Calculated properties

## N,N'-diisopropylacetamidine adsorbed on bare Cu(111), associative (non-dissociative) adsorption at 0.67 nm⁻²
rev-vdW-DF2 results
closest bonding distance of adsorbate N to surface Cu: 2.11 Å